Computed values

- cubic Tb4ReGa12 in Im-3m, No. 229: r2SCAN V/N 19 Å3/atom
- Ga3BN4 in Cm: r2SCAN+rVV10 V/N 10 Å3/atom